- C-site B complexed with H in the vicinity of the interface between SiO2 and basal-plane 4H-SiC, 6.4 Å into the 4H-SiC from interface 1, the Si face, (0001), of 4H-SiC against SiO2: r2SCAN meta-GGA (remark: one site in one model; one charge is only metastable; the same calculation in HSE06 missed its lab check) (0/-1) charge transition level above the VBM of 4H-SiC 3.03 eV